Simulation summary

the aqueous cleavage of the Si-O bond of Si(OH)F2-OH by HF with H3O⁺, 3 further explicit waters, etchant at 1 mol/L, its parts already together, associative path by PBE0-D3(BJ)/SMD//B3LYP-D4 (remark: this method missed its lab check; the change with temperature is unreliable) => log10 k (Eyring, per bond, k in s⁻¹, 80 °C, 1 M preassociated etchant) 3.9
the aqueous cleavage of the Si-O bond of Si(C2H5)(OH)2-OSiH3 (a cluster model of a low-k film or a silane's monolayer) by acid hydrolysis with H3O⁺, 3 further explicit waters, etchant at 1 mol/L, associative path by PBE0-D3(BJ)/SMD//B3LYP-D4 (remark: this method missed its lab check; the change with temperature is unreliable; probably too high, as the hydronium must stay beside the bond) => lg(k/s⁻¹) per bond from Eyring theory at 80 °C and c(etchant) = 1 mol/L -2.3, lg(k/s⁻¹) per bond from Eyring theory at 160 °C and c(etchant) = 1 mol/L -1.4
aqueous cleavage of the Si-O bond of Si(OSiH3)(OH)2-OSiH3 (a cluster model of SiO2) by water (helped by acetic acid), 3 further explicit waters, etchant at 1 mol/L, associative path by ωB97M-V/C-PCM//B3LYP-D4 (remark: this method missed its lab check; the change with temperature is unreliable) => lg(k/s⁻¹) per bond from Eyring theory at 80 °C and c(etchant) = 1 mol/L -2.4
H$_2$F$_3$⁻ attack on a Si(OH)$_3$-OSiH$_3$ cluster representing SiO$_2$ with Si–O bond rupture in aqueous medium, 3 further explicit waters, etchant at 1 mol/L, associative path by PBE0-D3(BJ)/SMD//B3LYP-D4 (remark: this method missed its lab check; the change with temperature is unreliable) => lg(k/s⁻¹) per bond from Eyring theory at 80 °C and c(etchant) = 1 mol/L 3.3
aqueous-phase rupture of the Ge–N linkage in Ge(OH)$_3$-NH$_2$, a molecular model of surface-oxidised germanium nitride, by H$_2$O$_2$ whose O–O bond stays unbroken, 3 further explicit waters, etchant at 1 mol/L, associative path by LC-ωPBE-D3(BJ)/SMD//B3LYP-D4 (remark: this method missed its lab check; the change with temperature is unreliable) => lg(k/s⁻¹) per bond from Eyring theory at 80 °C and c(etchant) = 1 mol/L 3.8
hydrolytic cleavage of the silicon–oxygen bond of the SiO$_2$ model compound Si(OH)$_3$-OSiH$_3$ by H2O in an aqueous medium, 4 further explicit waters, in pure water, associative path by ωB97M-V/C-PCM//B3LYP-D4 (remark: this method missed its lab check; the change with temperature is unreliable) => decadic logarithm of the Eyring–Polanyi rate per bond in s⁻¹ at 80 °C in neat water -3.6, decadic logarithm of the Eyring–Polanyi rate per bond in s⁻¹ at 160 °C in neat water -2.6
H$_3$O⁺-promoted hydrolysis of the Si–N bond of the Si3N4 model cluster Si(NH$_2$)(OH)$_2$-N(SiH$_3$)$_2$ in water, 3 further explicit waters, etchant at 1 mol/L, associative path by PBE0-D3(BJ)/SMD//B3LYP-D4 (remark: this method missed its lab check; the change with temperature is unreliable; ωB97M-V's Si-N barriers are far below those from measured etch rates) => lg(k/s⁻¹) per bond from Eyring theory at 80 °C and c(etchant) = 1 mol/L 7.1, lg(k/s⁻¹) per bond from Eyring theory at 160 °C and c(etchant) = 1 mol/L 6.1
wet-etch step in which HF in water breaks the Si-Ge bond of the SiGe cluster model Si(SiH$_3$)$_2$(OH)-GeH$_3$, 3 further explicit waters, etchant at 1 mol/L, associative path by LC-ωPBE-D3(BJ)/SMD//B3LYP-D4 (remark: this method missed its lab check; the change with temperature is unreliable; ωB97M-V's barriers for Ge and SiGe are far above those from measured etch rates) => lg(k/s⁻¹) per bond from Eyring theory at 80 °C and c(etchant) = 1 mol/L -2.4